Computed values

Sn5STe4 (R-3m); MACE-MPA-0 (machine-learned potential); elastic constant C$_{44}$: 32.18 GPa; Poisson's ratio ν$_{H}$ in the Hill approximation: 0.285; speed of sound (longitudinal, polycrystalline): 3.333 km s⁻¹; polycrystalline transverse sound velocity: 1.827 km s⁻¹; Debye temperature from elastic constants: 193.0 K
SnSi$_{2}$ (I-4m2), external pressure of 6 GPa; GFN1-xTB (tight binding); cell volume per atom: 23.5 Å^3/atom